{"compound": "Ge1 Li4 O10 Si1 Ti2", "space_group": "P-4m2", "method": "DFT (PBEsol)", "ΔE_f [eV atom⁻¹]": -2.6}
{"compound": "Hf3 N5 Zr2", "space_group": "C2/m", "system": "-2% strain applied along the [100] axis", "method": "r2SCAN meta-GGA", "maximum first-shell bond length around nitrogen [angstrom]": 2.350, "average transverse strain [%]": 0.597}
{"compound": "Hf3ZrO8", "space_group": "P-4m2", "system": "+2.4% biaxial strain in the (001) plane", "method": "RPBE", "remark": "doubtful", "hole eff. mass (directional harmonic avg.) [m₀]": 1.448}
{"compound": "C6 Si5 Sn1", "space_group": "P31m", "method": "r2SCAN meta-GGA", "lowest q = 0 optical phonon frequency ν_opt (minus sign if imaginary) [cm-1]": 197.5}